{"compound": "α-cristobalite SiO2(101) with 4.9 single silanols per nm²", "system": "reaction O-TaCl4* + ZnEt2 → O-TaEtCl3* + ZnEtCl (ligand swap with a co-reactant; following O-H* + TaCl5 → O-TaCl4* + HCl; the grafted Ta is bonded to one O and one OH of the surface), 1.63 nm² cell", "method": "HSE06-D3(BJ)//r²SCAN+rVV10 with a ωB97M-V cluster correction", "remark": "not checked against measurements", "ΔE_ads before reaction (negative if bound) [eV]": -0.71, "E(separated products) − E(separated reactants) [eV]": -0.25, "reaction energy ΔE, separated reactants → adsorbed products (before desorption) [eV]": -1.08, "energy cost of desorbing the gaseous product from the surface [eV]": 0.83}
{"compound": "gas-phase dissociative ionization e⁻ + GaMe2(nPr) → GaMe(nPr)⁺ + CH3 + 2 e⁻", "method": "ωB97M-V//ωB97X-D3(BJ)", "remark": "not checked against measurements", "0 K thermochemical threshold energy [eV]": 8.96}